Calculated properties

Task: estimate the DFT (LDA) result for Ni2SiGe [Fm-3m].
Answer: electronic density of states near the Fermi level (within about 0.2 eV) 0.380 states/eV per atom and average Fermi velocity 6.558 10⁵ m/s

Q: What does BLYP give for TaCu2 [Fd-3m, no. 227]?
A: The electronic density of states near the Fermi level (within about 0.2 eV) is 1.673 states/eV per atom.

Task: estimate the vdW-DF-cx result for Pt4Cd3Al [I4/mmm, no. 139].
Answer: electronic density of states near the Fermi level (within about 0.2 eV) 0.223 states/eV per atom

Task: estimate the SG4 result for YAu5Al2 [I4/mmm, no. 139].
Answer: electronic density of states near the Fermi level (within about 0.2 eV) 0.401 states/eV per atom

Q: What does HLE17 give for Nb4Co [Ibam] (on the lattice of Zr4Co)?
A: The electronic density of states near the Fermi level (within about 0.2 eV) is 1.730 states/eV per atom.

Task: estimate the DFT-PBEsol result for Y3Ni2Ag3 [P-62m] (+2% biaxial strain in the (0001) plane, other dimensions held) (remark: doubtful: the average over energy may be far from the value at the Fermi level itself, and can even change the other way).
Answer: electronic density of states near the Fermi level (within about 0.2 eV) 0.730 states/eV per atom

Task: estimate the rVV10 result for Mn3Al2Sn [Cmmm].
Answer: electronic density of states near the Fermi level (within about 0.2 eV) 0.572 states/eV per atom, near-EF spin polarization -40.36 %, largest local spin magnetic moment μ_spin 2.371 μ_B, magnetocrystalline anisotropy energy (positive for an easy axis) -0.090 meV per atom, MCA energy density (+ easy axis, − easy plane) -0.994 MJ/m³ and μ_orb of the most magnetic element 0.027 μ_B

Task: estimate the DFT-PBEsol result for NbNi7 [P-6m2, no. 187].
Answer: electronic density of states near the Fermi level (within about 0.2 eV) 1.407 states/eV per atom, polycrystalline shear modulus in the Voigt-Reuss-Hill approximation 86.65 GPa, isotropic Young's modulus in the Voigt–Reuss–Hill (VRH) scheme 231.0 GPa, C11 357.8 GPa, C12 180.7 GPa and C13 148.4 GPa

Q: What does DFT (LDA) give for CrRh3 [Pm-3m, no. 221] ((001) in-plane biaxial strain of +1%)?
A: The electronic density of states near the Fermi level (within about 0.2 eV) is 0.909 states/eV per atom, the average Fermi velocity is 4.879 10⁵ m/s, the near-EF spin polarization is 39.76 %, the largest local spin magnetic moment μ_spin is 1.389 μ_B, the magnetocrystalline anisotropy energy (positive for an easy axis) is -0.005 meV per atom and the MCA energy density (+ easy axis, − easy plane) is -0.065 MJ/m³.

Task: estimate the DFT-r2SCAN result for Zr2SC MAX phase [P6_3/mmc, no. 194].
Answer: electronic density of states near the Fermi level (within about 0.2 eV) 0.197 states/eV per atom

Q: What does LDA+SOC give for 1T-NbS2?
A: The electronic density of states near the Fermi level (within about 0.2 eV) is 0.613 states/eV per atom and the average Fermi velocity is 4.406 10⁵ m/s.

Task: estimate the DFT-r2SCAN result for MnFeCo3Ni3 [C2/m, no. 12] (lattice fixed to that of MnFePd3Ni3).
Answer: electronic density of states near the Fermi level (within about 0.2 eV) 0.602 states/eV per atom, near-EF spin polarization -47.75 % and largest local spin magnetic moment μ_spin 3.778 μ_B

Task: estimate the mTASK result for PuGa2 [P6/mmm, no. 191] ((11-20) in-plane biaxial strain of +0.75%).
Answer: electronic density of states near the Fermi level (within about 0.2 eV) 0.846 states/eV per atom, average Fermi velocity 2.530 10⁵ m/s, near-EF spin polarization 60.84 % and largest local spin magnetic moment μ_spin 5.648 μ_B

Task: estimate the DFT (LDA) result for PtAgCu2 [Pmm2].
Answer: electronic density of states near the Fermi level (within about 0.2 eV) 0.360 states/eV per atom

Q: What does DFT-r2SCAN give for YCrFeCoC [Pmmm, no. 47] ((001) in-plane biaxial strain of -1.5%)?
A: The electronic density of states near the Fermi level (within about 0.2 eV) is 0.618 states/eV per atom, the near-EF spin polarization is -71.50 % and the largest local spin magnetic moment μ_spin is 2.214 μ_B.

Task: estimate the DFT-PBEsol result for NbTaIr6 [P-6m2].
Answer: electronic density of states near the Fermi level (within about 0.2 eV) 0.366 states/eV per atom

Q: What does DFT-PBEsol give for Mo5Ag3Ni2 [Cm] (at 10 GPa)?
A: The electronic density of states near the Fermi level (within about 0.2 eV) is 0.714 states/eV per atom.

Q: What does mBEEF give for Ru7Ag [Fmm2, no. 42]?
A: The electronic density of states near the Fermi level (within about 0.2 eV) is 0.995 states/eV per atom.

Task: estimate the r²SCAN+SOC result for A15 Cr3Rh [Pm-3n, no. 223] (+4.5% shear, axes [110] and [001]).
Answer: electronic density of states near the Fermi level (within about 0.2 eV) 1.502 states/eV per atom

Task: estimate the DFT-PBEsol result for Ti3NiS6 [R-3, no. 148] ((0001) in-plane biaxial strain of +0.8%).
Answer: electronic density of states near the Fermi level (within about 0.2 eV) 0.364 states/eV per atom, strain energy per atom 1.051 meV per atom and average in-plane stress (σxx + σyy)/2 (tensile > 0) 1.508 GPa

Task: estimate the WC result for CuZn7 [Fm-3m, no. 225].
Answer: electronic density of states near the Fermi level (within about 0.2 eV) 0.309 states/eV per atom

Task: estimate the DFT-HSE06 result for Sc3PtAu2 [P4/mmm].
Answer: electronic density of states near the Fermi level (within about 0.2 eV) 0.434 states/eV per atom

Task: estimate the DFT (LDA) result for Au4Ga [I-42m].
Answer: electronic density of states near the Fermi level (within about 0.2 eV) 0.383 states/eV per atom

Task: estimate the BEEF-vdW result for Fe3Co4Ga [P4/mmm, no. 123].
Answer: electronic density of states near the Fermi level (within about 0.2 eV) 0.521 states/eV per atom, near-EF spin polarization -36.93 %, largest local spin magnetic moment μ_spin 2.781 μ_B, magnetocrystalline anisotropy energy (positive for an easy axis) -0.008 meV per atom, MCA energy density (+ easy axis, − easy plane) -0.123 MJ/m³ and μ_orb of the most magnetic element 0.055 μ_B